Calculated properties

* amorphous InGaZnO4 of low density (5.53 g/cm³), O atom (bonded to 2 In and 1 Ga; 3.90 Å from the defect) at interstitial H (charge -1; as a hydroxyl; nearest metals In at 2.5 Å, In at 2.7 Å, Zn at 2.7 Å, In at 2.7 Å and In at 2.9 Å): r²SCAN (remark: such values missed their lab check; a learned potential made the glass; metals trap two of the electrons, and in HSE06 such forms are almost never as stable as charge +1; includes a lasting rearrangement of the glass) C_Q(¹⁷O) 4.81 MHz, asymmetry parameter η of the electric field gradient tensor 0.20